Computed values

## bare α-Al2O3(0001), reaction Al* + SiCl4(g) → [1 Si in Al's place, with 1 Cl adsorbed]* + AlCl3(g) at a top Al atom (originally bonded to 3 O), 1.37 nm² cell
r2SCAN+rVV10 results
remark: not checked against measurements
conversion reaction energy: -1.77 eV